Simulation summary

[MACE-MPA-0 (machine-learned potential)] CV2 (P-3m1), +1.5% biaxial strain in the (0001) plane: energy difference ΔE with respect to the unstrained lattice = 5.676 meV/atom, mean biaxial stress (tension positive) = 5.464 GPa
[SevenNet-l3i5 (machine-learned potential)] W2MoGeSi5 (Cm), uniaxial [010] strain of -3%: energy difference ΔE with respect to the unstrained lattice = 12.35 meV/atom, uniaxial normal stress (compression negative) = -9.596 GPa
[SevenNet-0 (machine-learned potential)] CoNiGeSi (P21/m), biaxial ε∥ = -4.5%, (001) plane: energy difference ΔE with respect to the unstrained lattice = 24.45 meV/atom, mean biaxial stress (tension positive) = -6.574 GPa
[Stillinger-Weber (force field)] Cd4SSeTe2 (P3m1), (0001)-plane biaxial strain: +1.5%, cell clamped out of plane: energy difference ΔE with respect to the unstrained lattice = 4.735 meV/atom, mean biaxial stress (tension positive) = 1.659 GPa
[PET-OMat-S (machine-learned potential)] TlI (Fm-3m), biaxial ε∥ = +0.5%, (001) plane: energy difference ΔE with respect to the unstrained lattice = 0.241 meV/atom, mean biaxial stress (tension positive) = 0.169 GPa
[MACE-MPA-0 (machine-learned potential)] GaAl3N4 (P3m1), biaxial ε∥ = +1.5%, (0001) plane: energy difference ΔE with respect to the unstrained lattice = 6.291 meV/atom, mean biaxial stress (tension positive) = 6.009 GPa
[MACE-MPA-0 (machine-learned potential)] BiNiO3 (R3c), -0.8% biaxial strain in the (0001) plane (remark: doubtful: it relaxed to a cell whose proportions differ from the given one's by over 8%): energy difference ΔE with respect to the unstrained lattice = 1.344 meV/atom, mean biaxial stress (tension positive) = -2.060 GPa
[MACE-MPA-0 (machine-learned potential)] Fe (I4/mmm), biaxial ε∥ = -0.5%, (001) plane (remark: doubtful): energy difference ΔE with respect to the unstrained lattice = 0.198 meV/atom, mean biaxial stress (tension positive) = -0.625 GPa
[PET-OMAD-S (machine-learned potential)] Ta2W (Fmmm), uniaxial [100] strain of +0.75%: energy difference ΔE with respect to the unstrained lattice = 0.379 meV/atom, uniaxial normal stress (compression negative) = 0.949 GPa
[DFT (PBEsol)] Sc2GaN3 (I4/mmm), uniaxial [001] strain of -3.6%: energy difference ΔE with respect to the unstrained lattice = 14.42 meV/atom, uniaxial normal stress (compression negative) = -12.36 GPa
[SevenNet-l3i5 (machine-learned potential)] rock salt ZnO, biaxial ε∥ = -2%, (110) plane: energy difference ΔE with respect to the unstrained lattice = 6.928 meV/atom, mean biaxial stress (tension positive) = -5.458 GPa
[PET-OMAD-S (machine-learned potential)] Ti2NbVN4 (Pmmm), biaxial ε∥ = -3%, (001) plane: energy difference ΔE with respect to the unstrained lattice = 27.48 meV/atom, mean biaxial stress (tension positive) = -16.00 GPa
[DFT-LDA] cubic BaTiO3 (Pm-3m), +2% uniaxial strain along [001]: energy difference ΔE with respect to the unstrained lattice = 3.912 meV/atom, uniaxial normal stress (compression negative) = 5.180 GPa
[PET-MAD-S 1.6 (machine-learned potential)] CoNiAl2 (Pmm2), +1% [001] uniaxial strain, lateral dimensions fixed: energy difference ΔE with respect to the unstrained lattice = 1.091 meV/atom, uniaxial normal stress (compression negative) = 2.667 GPa
[rigid-ion Morse (force field)] Ba2SrZr2SnO9 (P3m1), biaxial ε∥ = -1%, (0001) plane: energy difference ΔE with respect to the unstrained lattice = 2.757 meV/atom, mean biaxial stress (tension positive) = -3.120 GPa
[vdW-DF] BaPbZr2O6 (Pmm2), biaxial ε∥ = -1.5%, (001) plane: energy difference ΔE with respect to the unstrained lattice = 5.449 meV/atom, mean biaxial stress (tension positive) = -3.654 GPa
[DFT (PBEsol)] LaScB2O6 (R-3), uniaxial [11-20] strain of -0.75%: energy difference ΔE with respect to the unstrained lattice = 0.339 meV/atom, uniaxial normal stress (compression negative) = -1.105 GPa
[PET-MAD-S 1.6 (machine-learned potential)] SrCa2F6 (I4/mmm), (001)-plane biaxial strain: +2%, cell clamped out of plane: energy difference ΔE with respect to the unstrained lattice = 6.734 meV/atom, mean biaxial stress (tension positive) = 3.602 GPa
[DFT (PBEsol)] GeSi3 (Pmn21), biaxial ε∥ = +1.5%, (010) plane: energy difference ΔE with respect to the unstrained lattice = 5.516 meV/atom, mean biaxial stress (tension positive) = 2.854 GPa
[RPBE] Ti3SiO8 (Cmmm), sheared by +1.2% between the [010] and [100] axes: energy difference ΔE with respect to the unstrained lattice = 0.255 meV/atom, shearing stress (τ) = 0.656 GPa
[DFT (PBE)] paraelectric LiNbO3 (R-3c), biaxial ε∥ = +1.5%, (11-20) plane: energy difference ΔE with respect to the unstrained lattice = 4.523 meV/atom, mean biaxial stress (tension positive) = 4.500 GPa
[PET-OMAD-S (machine-learned potential)] ZnSnO3 (R3c), (0001)-plane biaxial strain: -3.6%, cell clamped out of plane: energy difference ΔE with respect to the unstrained lattice = 44.63 meV/atom, mean biaxial stress (tension positive) = -19.12 GPa
[PET-MAD-S 1.6 (machine-learned potential)] Sn2HgSeTe2 (P-3m1), biaxial ε∥ = -1%, (0001) plane: energy difference ΔE with respect to the unstrained lattice = 1.196 meV/atom, mean biaxial stress (tension positive) = -0.662 GPa
[PET-OMAD-S (machine-learned potential)] Cd4ZnTe5 (Imm2), biaxial ε∥ = -1%, (001) plane: energy difference ΔE with respect to the unstrained lattice = 0.908 meV/atom, mean biaxial stress (tension positive) = -0.445 GPa
[SevenNet-l3i5+D3(BJ) (machine-learned potential)] SnSSe (P2/m), uniaxial [001] strain of +1%: energy difference ΔE with respect to the unstrained lattice = 0.584 meV/atom, uniaxial normal stress (compression negative) = 0.759 GPa
[rigid-ion Morse (force field)] Li2GeO3 (Cmc21), biaxial ε∥ = -2.4%, (001) plane: energy difference ΔE with respect to the unstrained lattice = 5.100 meV/atom, mean biaxial stress (tension positive) = -3.331 GPa
[GFN1-xTB (tight binding)] InAlP2 (P-4m2), uniaxial [001] strain of +2%: energy difference ΔE with respect to the unstrained lattice = 1.525 meV/atom, uniaxial normal stress (compression negative) = 1.054 GPa
[PET-OMat-S (machine-learned potential)] Si2GeN4 (P1), +1% [010] uniaxial strain, lateral dimensions fixed: energy difference ΔE with respect to the unstrained lattice = 1.171 meV/atom, uniaxial normal stress (compression negative) = 3.365 GPa
[PET-MAD-S 1.6 (machine-learned potential)] HfCoIr2Si4 (Pm), biaxial ε∥ = +1.5%, (001) plane: energy difference ΔE with respect to the unstrained lattice = 5.294 meV/atom, mean biaxial stress (tension positive) = 3.812 GPa
[DFT (PBE)] In7GaAs8 (Pm), -2.25% biaxial strain in the (001) plane, other dimensions held: energy difference ΔE with respect to the unstrained lattice = 11.67 meV/atom, mean biaxial stress (tension positive) = -3.017 GPa
[DFT (PBEsol)] In2Ga5N7 (I-4m2), biaxial ε∥ = +1.6%, (001) plane: energy difference ΔE with respect to the unstrained lattice = 4.104 meV/atom, mean biaxial stress (tension positive) = 3.274 GPa
[PET-OMAD-S (machine-learned potential)] MgCrO4 (Cmcm), uniaxial [001] strain of -1%: energy difference ΔE with respect to the unstrained lattice = 0.296 meV/atom, uniaxial normal stress (compression negative) = -0.807 GPa